{"compound": "Ba3H2TeI2", "space_group": "I4mm", "method": "HSE06", "calculated E_gap [eV]": 2.44}